Crystal	Space group	Method	Remark	Mixing enthalpy with respect to P-4m2 Hf2Ir2CoNiAl2 and P-4m2 Hf2Ir2CoNiGa2 [meV atom⁻¹]
Hf4Ir4Co2Ni2Al3Ga	Fmm2	r2SCAN	doubtful: it includes the strain energy of another functional's geometry	-1.472